DFT results

## the reaction Si2H6* + Cl* → SiH3SiH2* + HCl* on Ru(0001) precovered with 5.9 Cl per nm², 1.02 nm² cell
rev-vdW-DF2 results
remark: this method missed its lab check on clean surfaces' barriers; an adsorbate has partly split; the barrier may be too high, as the path starts above the reactants' lowest state; a lower path, on which other bonds change too, may exist; the barrier may be too low, as DFT didn't follow the whole path
activation barrier for the back reaction starting from separately adsorbed products: 1.40 eV

## dissociation of adsorbed CH3OH to adsorbed CH3 and OH on the Mo(321) surface with N(CH3)2 preadsorbed at a coverage of 3.6 nm⁻², slab area 1.11 × 10⁻¹⁴ cm² per cell
RPBE//rev-vdW-DF2 results
activation barrier for the back reaction starting from separately adsorbed products: 2.78 eV
transition-state energy referenced to the vapour-phase reactant: 1.55 eV
ΔΔE_TS (covered − clean, each vs. gas phase): 1.26 eV

## the reaction CH3OH* → CH3* + OH* on Rh(211) precovered with 9.4 CO per nm², 1.07 nm² cell
r2SCAN+rVV10//rev-vdW-DF2 results
remark: the same calculation in rev-vdW-DF2 missed its lab check on clean surfaces' barriers; the layer rearranges into a higher form than its reference, and a lower one may exist; the slab's lower magnetic state isn't used
activation barrier for the back reaction starting from separately adsorbed products: 1.71 eV